| Crystal | System | Method | Remark | Result |
|---|---|---|---|---|
| AlN(10-10), with one OH on each top Al and one H on each top N | gain peak (mostly the O-H stretch of OH bonded to Al) in the infrared difference spectrum (after less before, reacting groups only, field normal to the surface, 20 cm-1 line width) of the step O-H* + HfCl4 → O-HfCl3* + HCl, 0.9 nm² cell | r²SCAN+rVV10 | not checked against measurements; the product may have lower forms | IR intensity gain per cell, expressed as a single line of equal peak height 41 km/mol |
| CH3Cl adsorbed on Al-terminated NiAl(100) | - | detailed balance with unit sticking on optB88-vdW//rev-vdW-DF2 | the same calculation in rev-vdW-DF2 missed its lab check on binding energies | log10 k_des (s⁻¹) at 200 °C 10.0; log10 k_des (s⁻¹) at 300 °C 10.8; log10 k_des (s⁻¹) at 400 °C 11.3 |
| (101) surface of α-cristobalite SiO₂ with 4.9 Q³ silanols/nm² | band of the antisymmetric Si-O stretch of OH bonded to Si (one mode per cell) at the reacting site after the step Si-O-H* + HfCl4 → Si-O-HfCl3* + HCl (earlier: SiCl4 binds at O-H and loses Cl as HCl, then H2O replaces the grafted group's Cl with OH, releasing HCl (three times)), simulation cell of 1.6 nm² | PBEsol | such values missed their lab check in r2SCAN+rVV10; the product may have lower forms | ω_harm 965 1/cm |
| (1̄11)-oriented monoclinic ZrO₂ after surface hydroxylation (4.5 × 10¹⁴ OH/cm² in bridging sites) | C atom (bonded to 3 H and O; one of 4 alike) of intact adsorbed Hf(OMe)4, surface coverage 0.75 nm⁻² | r²SCAN ΔSCF on r²SCAN+rVV10 geometries | its lab check passed, but had no case like this; a bond of the surface opens | EB(C 1s) (adsorbate-free surface E_vac = 0, calibrated to one experimental line) 291.28 eV |